Simulation summary

Calculations on Hg₂STe (P3m1) ((0001) biaxial strain, ε∥ = +1%, ε⊥ = 0) with WC yield a theoretical E_gap of 0.00 eV.

Calculations on 8H-zinc sulfide ((0001) biaxial strain, ε∥ = +2%, ε⊥ = 0) with HSE06@PBE yield a theoretical E_gap of 3.15 eV. Experimentally, unstrained ZnS (8H, P63mc) has a band gap of 3.83 eV.

With HSE, we obtain for AlP (aluminum phosphide) (P6₃/mmc) a theoretical E_gap of 1.19 eV. In experiments on AlP (F-43m), the band gap is 2.45 eV (300 K, indirect).

With PBE0@PBE, we obtain for CsTlPb2F6 (R3) (+1% biaxial strain in the (0001) plane) a theoretical E_gap of 5.35 eV.

With HSE06@PBE, we obtain for SnSi2O6 (C2) (-2.4% biaxial strain in the (001) plane) a theoretical E_gap of 5.10 eV.

Calculations on BaSrHfTiO₆ (F4̄3m) with HSEsol yield a theoretical E_gap of 3.90 eV.

With LAK, we obtain for Sr₂ZrSnO₆ (P4/mmm) a theoretical E_gap of 3.33 eV.

With HSE06@PBE, we obtain for AlAs (aluminum arsenide) (-1.5% isotropic strain within the (110) plane) a theoretical E_gap of 1.89 eV. As measured, unstrained AlAs (zinc blende, F-43m) has a band gap of 2.2 eV (300 K).

Calculations on WMo₃S₈ (Pmm2) with HSE06@PBE yield a theoretical E_gap of 1.27 eV.

Calculations on GaIn₃N₄ (Pm) with r²SCAN yield a theoretical E_gap of 0.22 eV.

Calculations on TiPtSi (Pnma) with AM05 yield a theoretical E_gap of 0.00 eV.

Calculations on PbTaO₃Se (Amm2) with GGA-PBE yield a theoretical E_gap of 0.00 eV.